DFT results

half-Heusler SmPtSb, (100) face | r2SCAN | work function 3.71 eV
NaCd3O4 (space group Cmmm), (201) surface | r2SCAN | work function 5.10 eV
NaCaPt6Cu2B2 (space group P6/mmm), (10-11) surface | r2SCAN | work function 4.51 eV
Pt2SnSb (space group Pmmn), (001) surface | r2SCAN | work function 4.81 eV
In4 Pd5 Ti1 (space group Cmmm), (131) face | r2SCAN | work function 4.35 eV
Cs1 Te4 Y3 (space group R-3m), (01-15) face | PBEsol | work function 2.76 eV
Au2 Co2 Ta2 W1 (space group I4/mmm), (001) face | r2SCAN | work function 4.14 eV
Hf1 Ni12 Zn3 (space group Im-3m), (111) face | r2SCAN | work function 4.64 eV
Mn2Co3Ge (space group Cmmm), (132) surface | r2SCAN | work function 4.39 eV
Ir3 Si2 (space group P-3m1), (10-11) face | r2SCAN | work function 4.86 eV
full-Heusler Co2MnAl, (331) face | r2SCAN | work function 4.44 eV
IrPt3Sb4 (space group P-3m1), (11-20) surface | r2SCAN | work function 4.77 eV
Pb1 Pt8 (space group R-3m), (0001) face | r2SCAN | work function 4.47 eV
Ra9Pd6O2 (space group R-3), (0001) surface | r2SCAN | work function 2.02 eV
Y2Pd (space group I4/mcm), (312) surface | r2SCAN | work function 2.93 eV
Al1 Fe2 Ni1 Pt2 (space group P2/m), (20-1) face | r2SCAN | work function 4.83 eV